Crystal  Symmetry  System  Functional  Remark  Result
zinc-blende SiGe  F-43m  interstitial C, an ordered alloy, in its lowest form at each charge  DD-r2SCAN  not checked against measurements  relaxation volume (charge -1, Fermi level at the valence band top) 8.8 Å³; relaxation volume (charge -1, Fermi level at the conduction band bottom) 11.4 Å³; slope of the formation energy with tensile biaxial strain in the (001) plane (charge -1, Fermi level at the valence band top, minimum over orientations) -156 meV/%; slope of the formation energy with tensile biaxial strain in the (001) plane (charge -1, Fermi level at the valence band top, maximum over orientations) 128 meV/%; slope of the formation energy with tensile strain under uniaxial stress along [110] (charge -1, Fermi level at the valence band top, minimum over orientations) -77 meV/%; slope of the formation energy with tensile strain under uniaxial stress along [110] (charge -1, Fermi level at the valence band top, maximum over orientations) 112 meV/%
pristine molybdenum (110) substrate  -  surface Mo atom (bonded to H and 10 Mo; level with the adsorbate-free surface's top heavy atom; one of 2 alike) beside the adsorbed product of the step N2H4 → NHNH2* + H* (N2H4 dissociates at a bond to H), at a coverage of 0.89/nm²  r2SCAN ΔSCF on r2SCAN+rVV10 geometries  the product may have lower forms  core-level Mo 3d5/2 binding energy (from the Fermi level, calibrated to one measured line) 227.67 eV; core-level Mo 3d5/2 binding-energy shift (relative to the substrate's own line) -0.22 eV; initial-state part of the Mo 3d5/2 shift (relative to the substrate's own line) -0.09 eV; final-state (screening) part of the Mo 3d5/2 shift (relative to the substrate's own line) -0.13 eV
clean (100)-oriented TiN surface  -  (2,4-dimethylpentadienyl)(ethylcyclopentadienyl)ruthenium adsorbed on a full inhibitor layer of ethanol (bound by EtOH → C2H5O* + ½ H2; 6.7 per nm²), less one molecule per cell,, A = 1.78 nm², P = 10 Pa  transition-state theory on optB88-vdW//r2SCAN+rVV10  not checked against measurements; with estimated vibrations  log10 of the equilibrium fractional coverage by the intact molecule, ignoring reactions (250 °C) -7.1
interstitial H in a-InGaZnO<sub>4</sub> at a reduced density of 4.75 g/cm³  -  number of atoms: 168, sample index: 1  HSE06 + transition-state theory with r2SCAN prefactors  a learned potential made the glass; the activation energy is too high, to judge by measurements  log10 of the defect's diffusivity in cm²/s (charge +1, at 100 °C) -16.1; log10 of the defect's diffusivity in cm²/s (charge +1, at 200 °C) -13.1; log10 of the defect's diffusivity in cm²/s (charge +1, at 300 °C) -11.2; log10 of the defect's diffusivity in cm²/s (charge +1, at 400 °C) -9.8
a C dangling bond (backed by three Si) near the interface of SiO2 on the polar faces of 4H-SiC  -  0.8 Å into the 4H-SiC from interface 2, the C face, (000-1), of 4H-SiC against SiO2, total charge 0, reaction: C-H + H′2 → C-H′ + HH′  HISS  one path at one site in one model; the same calculation in HSE06 missed its lab check  forward barrier 3.83 eV; reverse barrier 3.83 eV; reaction energy (final less initial state) 0.00 eV
the gas-phase reaction NiBr2 → NiBr + Br  -  -  a collision-limit estimate on r2SCAN-D4//PBE0-D3(BJ)  not checked against measurements  log10 of an upper bound on the high-pressure rate constant in s⁻¹ (200 °C) -22.6; log10 of an upper bound on the high-pressure rate constant in s⁻¹ (300 °C) -15.8; log10 of an upper bound on the high-pressure rate constant in s⁻¹ (400 °C) -11.0
non-crystalline SiO<sub>2</sub> with 4.1 surface OH per nm²  -  reaction O-SiH2(NHtBu)* + H2O → O-SiH2(OH)* + tBuNH2 (co-reactant's ligand exchange; following O-H* + SiH2(NHtBu)2 → O-SiH2(NHtBu)* + tBuNH2; the grafted Si is bonded to one O of the surface), periodic surface cell, 1.45 nm²  r2SCAN+rVV10  one patch of a glass that a learned potential made  lower bound on the transition state's imaginary frequency 497 cm-1
fluorinated α-Al2O3(0001), with 15.3 F per nm²  -  reaction Al* + 3 F* + SiH4(g) → Al vacancy + AlHF2(g) + SiH3F(g) at a top Al atom (originally bonded to 3 O and 3 F), 1.37 nm² cell  RPBE//r2SCAN+rVV10  r2SCAN+rVV10 missed its lab check on which materials etch  overall reaction energy per atom removed 2.90 eV
hexagonal TaSi<sub>2</sub>  -  r2SCAN lattice parameters and atomic positions  r2SCAN + spin-orbit coupling + Boltzmann transport with a constant relaxation time  the same calculation in r2SCAN missed its lab check on Hall coefficients for a constant mean free path; the mean Hall coefficient's sign depends on the scattering that is assumed  ordinary weak-field Hall coefficient at 295 K (negative if electron-like) (field along a) -1.79 ×10⁻¹⁰ m³/C; ordinary weak-field Hall coefficient at 295 K (negative if electron-like) (field along c) 2.61 ×10⁻¹⁰ m³/C; ordinary weak-field Hall coefficient at 295 K (negative if electron-like) (averaged over directions) -0.325 ×10⁻¹⁰ m³/C
non-crystalline HfO<sub>2</sub> with 6.7 surface OH groups per square nanometer  -  reaction C3H9OSi* + H2O → C3H10OSi + OH* at a full inhibitor layer of methoxytrimethylsilane (bound by SiMe3(OMe) + H* → SiC3H9* + CH4O; 2.5 per nm²), A = 1.19 nm², P = 10 Pa  transition-state theory on HSE06-D3(BJ)//r2SCAN+rVV10  r2SCAN+rVV10 missed its lab check on layers' densities and losses; one patch of a glass that a learned potential made  log10 of the net rate per site in s⁻¹, ignoring competing reactions (150 °C) -1.7; log10 of the net rate per site in s⁻¹, ignoring competing reactions (250 °C) -1.3; log10 of the net rate per site in s⁻¹, ignoring competing reactions (350 °C) -1.1; log10 of the net rate per site in s⁻¹, ignoring competing reactions (450 °C) -0.8
the third intermediate in the aqueous cleavage of the Si-O bond of Si(OH)F2-OSiH3 (a cluster model of SiO2) by HF2⁻ with NH4⁺  -  3 further explicit waters, etchant at 1 mol/L, its parts already together, associative path; at this point: adduct  ωB97M-V/SMD//B3LYP-D4  -  Si-O Wiberg bond order (bond to the leaving group) 0.49; intrinsic atomic orbital charge on the central Si 1.95 e; intrinsic atomic orbital charge on the leaving O -0.97 e
WO<sub>3</sub>(001) (monoclinic, clean surface)  -  -  r2SCAN ΔSCF on r2SCAN+rVV10 geometries  its lab check passed, but had no case like this; its calibration, in a metal, may not carry over  core-level W 4f7/2 binding energy (interior line, about 8 Å deep, from the vacuum level, calibrated to one measured line) 41.65 eV
the Σ67 (972)[-111] symmetric tilt grain boundary in fcc Cu  -  -  DFT-r2SCAN  -  radius of the largest interstitial hole, to the nearest nucleus 1.99 Å
additional O atom in a-TiSi  -  in one cell, at the highest saddle of the easiest endless path, with nearby atoms Si 1.69, Ti 2.00, Ti 2.06 Å away  DFT-r2SCAN  a learned potential made the glass; no mode is imaginary here, as the unstable one also moves the host  vibrational frequency of O in the fixed host (lowest of three modes) 113 cm⁻¹; vibrational frequency of O in the fixed host (middle of three modes) 344 cm⁻¹; vibrational frequency of O in the fixed host (highest of three modes) 624 cm⁻¹
SiHF<sub>3</sub>(a) → SiF<sub>3</sub>(a) + H(a) on the Si-terminated (111) face of TiSi<sub>2</sub>, Strukturbericht C54  -  -  r2SCAN+rVV10//rev-vdW-DF2  the same calculation in rev-vdW-DF2 missed its lab check; DFT didn't follow the whole path  energy of the transition state relative to the gas-phase reactant 0.00 eV
H-adsorbed fcc Ir(100), 1 H atom per simulation cell  -  cell cross-section parallel to the surface: 118 Å²  DFT-r2SCAN  -  mean Ir-H bond length between added atoms and the substrate 1.79 Å
single Rh atom on suspended single-layer InSe with one V_Se in the top face  -  -  rev-vdW-DF2 on r2SCAN+rVV10 geometries  not checked against measurements  barrier to pass through the sheet from its deepest site 2.97 eV
Si(100)-(2×1), with one Cl on each dimer atom  -  etch step Cl(g) → Cl (on its neighbour Si), with the surface's Ge-Si (the named bond) parted (the first reaction of Cl• near the Ge-Si dimer bond of (*Si)2(*SiCl)GeCl; Ge in place of the reacting Si atom), 1.18 nm² cell  r2SCAN+rVV10  this method missed its lab check on barriers; another bond may react more easily; its electronic state is in doubt; semilocal DFT tends to lower or remove radicals' barriers; the etchant has already bound at the start; the path was followed in a higher electronic state; the saddle may be that of another motion  activation barrier (from an intermediate) 0.41 eV
otherwise H-covered Ge(110)  -  band of the antisymmetric deformation of GeH3 bonded to Ge (2 modes per cell) at the reacting site after the step GeH4(g) → GeH3* + H* (at two bonded surface atoms (bare Ge and bare Ge)), 1.4 nm² cell  DFT-PBEsol  the product may have lower forms  harmonic wavenumber (intensity-weighted mean) 830 cm-1
(11-23) symmetric tilt grain boundary about the [1-100] axis in hcp Hf  -  -  PBEsol + Landauer transport  the same calculation in r2SCAN missed its lab check  specific resistance 3.43 fΩ m²; mean electron reflection probability 65.7 %; Landauer conductance per area 0.1918 ×10¹⁵ S/m²
amorphous oxide with a metal composition of In:Ga:Zn = 2:2:1  -  Ga atom (bonded to 6 O at 1.95 to 2.05 Å), sample 7, generated by quenching, no defect introduced  r2SCAN with semicore states  such values missed their lab check; a learned potential made the glass; the sign means little, as η is near 1  quadrupole coupling C_Q of ⁷¹Ga 5.8 MHz
CH2NH2 adsorbed on Si-terminated tetragonal WSi2(112)  -  -  rev-vdW-DF2  -  shortest bond from adsorbate C to surface Si 1.96 Å; shortest bond from adsorbate N to surface Si 2.11 Å; C-H bond length within the adsorbate 1.10 Å; C-N bond length within the adsorbate 1.49 Å; N-H bond length within the adsorbate 1.03 Å
a free-standing (-101) film of 8 cation layers cut from monoclinic (P21/c) Hf0.5Zr0.5O2  -  Hf and Zr in alternate planes, with 5 H2O taken up on each face per 35 Å² cell  r2SCAN on r2SCAN+rVV10 geometries  the same calculation in r2SCAN+rVV10 missed its lab check  surface energy (mean of both faces, relative to the crystal and free H2O at 0 K) -0.8 J/m²; energy change from the bare film (per H2O taken up, negative if favorable) -1.034 eV
wurtzite AlN with Si on 4.17% of the cation sites and C on 4.17% of the anion sites  -  stress-free, one quasi-random Al46Si2C2N46 cell  DFT (LDA)  the same calculation in r2SCAN+rVV10 missed its lab check  electromechanical coupling kt² 7.9 %